{"formula": "tetragonal Mo3WPt6Au6 intermetallic", "sg": "I4mm", "xc": "PBEsol", "remark": "doubtful: it includes the strain energy of another functional's geometry", "Mo2Pt3Au3–W2Pt3Au3 mixing energy (P4mm endmembers as reference) [meV/atom]": -9.023}